Crystal  System  Functional  Remark  Shortest O–Hf bond length [Å]  d_max(O–Hf) [Å]  Bond length between surface O and adsorbate V [Å]
hydroxylated m-HfO₂(-111) with terminal and bridging OH coverages of 2.3 and 2.3 nm⁻²  surface O atom (bonded to 3 Hf, and to V of the adsorbate; 1.4 Å below the adsorbate-free surface's top heavy atom) beside the adsorbed product of the step O-H* + VO(OiPr)3 → O-VO(OiPr)2* + iPrOH, surface concentration Γ = 0.76 nm⁻²  r²SCAN+rVV10  the product may have lower forms  2.17  2.19  2.17